{"formula": "β-oxygen (O)", "case": "(0001)-plane biaxial strain: -1%", "xc": "rVV10", "net magnetic moment [μB per atom]": 1.00}
{"formula": "Mn5Co6Si", "sg": "Immm", "case": "(001)-plane biaxial strain: +3%", "xc": "r2SCAN", "net magnetic moment [μB per atom]": 1.75}
{"formula": "HfVO4", "sg": "I41md", "case": "+1% [100] uniaxial strain", "xc": "r2SCAN", "net magnetic moment [μB per atom]": 0.17}
{"formula": "Ho2CN2O2", "sg": "P-3m1", "case": "under 5 GPa pressure", "xc": "r2SCAN", "net magnetic moment [μB per atom]": 1.14}
{"formula": "FeCoSi", "sg": "P3m1", "case": "(11-20)-plane biaxial strain: +2%", "xc": "PBEsol+SOC", "net magnetic moment [μB per atom]": 0.96}
{"formula": "NpSn3", "sg": "Pm-3m", "case": "(001) biaxial strain, ε∥ = +4.5%, ε⊥ = 0", "xc": "HSE06", "net magnetic moment [μB per atom]": 0.00}
{"formula": "FeCo5Au2N2", "sg": "I4/mmm", "xc": "v2-sregTM", "net magnetic moment [μB per atom]": 1.00}
{"formula": "SrMnSn", "sg": "P4/nmm", "case": "under 1.5 GPa pressure", "xc": "HSE06", "net magnetic moment [μB per atom]": 0.00}
{"formula": "CoAgRu5", "sg": "R3m", "xc": "PBEsol", "net magnetic moment [μB per atom]": 0.17}
{"formula": "Fe2Si", "sg": "P-3m1", "case": "+0.5% biaxial strain in the (0001) plane", "xc": "PBEsol", "net magnetic moment [μB per atom]": 0.67}
{"formula": "Pd3Co2", "sg": "Cmmm", "xc": "HSE06", "net magnetic moment [μB per atom]": 1.06}
{"formula": "Mn7S2Te5", "sg": "R3m", "xc": "PBEsol", "net magnetic moment [μB per atom]": 2.35}
{"formula": "NbMo2CrN2", "sg": "P4mm", "case": "+3% biaxial strain in the (001) plane, other dimensions held", "xc": "r2SCAN-L", "net magnetic moment [μB per atom]": 0.34}
{"formula": "DyAgSe2", "sg": "R-3m", "xc": "PBEsol", "net magnetic moment [μB per atom]": 1.24}
{"formula": "MgMn2HgSTe3", "sg": "Pm", "xc": "r2SCAN", "remark": "not the ground state", "net magnetic moment [μB per atom]": 1.25}
{"formula": "NaVF3", "sg": "Imma", "xc": "HSE06", "net magnetic moment [μB per atom]": 0.60}
{"formula": "Bi3RuAl2O9", "sg": "P-3m1", "xc": "GAM", "net magnetic moment [μB per atom]": 0.07}
{"formula": "MnPd2PtNi4", "sg": "P4/mmm", "xc": "HSE06", "net magnetic moment [μB per atom]": 1.02}
{"formula": "Mn4Co5", "sg": "I4/mmm", "case": "+2.4% [100] uniaxial strain", "xc": "PBEsol", "net magnetic moment [μB per atom]": 1.92}
{"formula": "MnFe2Ni", "sg": "P4/mmm", "xc": "OFR2", "remark": "doubtful", "net magnetic moment [μB per atom]": 0.75}
{"formula": "V2Cu3Ni3", "sg": "Pmmm", "case": "+3.6% [010] uniaxial strain", "xc": "TASK", "net magnetic moment [μB per atom]": 0.65}
{"formula": "TaTi5C4", "sg": "P3m1", "xc": "HSE12s", "net magnetic moment [μB per atom]": 0.10}
{"formula": "RuCo2NiAl4", "sg": "P4/mmm", "case": "+1.2% biaxial strain in the (100) plane", "xc": "HSE06", "net magnetic moment [μB per atom]": 0.21}
{"formula": "ScNiO3", "sg": "R-3c", "xc": "PBEsol", "net magnetic moment [μB per atom]": 0.13}